Computed values

Within PBEsol, VO2 (P21/c) is found to have a magnetic moment of 0.33 μB per atom.
Within PBEsol, HfRbCsF<sub>6</sub> (No. 156) is found to have a calculated min. direct gap of 7.324 eV.
W<sub>2</sub>CGe (No. 194) was studied in rSCAN, where its E<sub>f</sub> equals 0.16 eV atom⁻¹.
Within PBE, a nanosheet of MgO (magnesium oxide) is found to have a highest phonon frequency at q = 0 for the cell used in the calculation of 638.0 cm⁻¹.
Sc2InN3 (P-3m1) was studied in PET-MAD-S 1.6 (machine-learned potential), where its volume per atom equals 11.7 A^3/atom.
ordered Hf<sub>0.5</sub>Ti<sub>0.5</sub>NbN<sub>2</sub> (No. 10) (-1% [010] uniaxial strain) was studied in PBEsol, where its calculated band gap equals 0.00 eV.
Within LDA, L12 ScPd3 (Pm-3m) is found to have an E<sub>f</sub> of -0.88 eV atom⁻¹.
Within AM05, Rh<sub>5</sub>B<sub>4</sub> (No. 194) (pressurized to 4 GPa) is found to have a DOS within ~0.4 eV of E<sub>F</sub> of 0.323 states/eV per atom.